According to ωB97M-V/SMD//B3LYP-D4 with no outer waters, the monocation [Ru(C$_2$O$_4$)(H$_2$O)$_4$]⁺ in water solution (octahedral, doublet, ligand bound by 2 carboxyl O; ligand, in any protonation state: oxalate) has a lowest Ru–O(carboxyl) Wiberg bond index of 0.47, a highest WBI among the bonds from Ru to the ligand's carboxyl O atoms of 0.49, a lowest Ru–H2O bond order (Wiberg) of 0.30 and a largest Ru–O(water) Wiberg bond index of 0.39.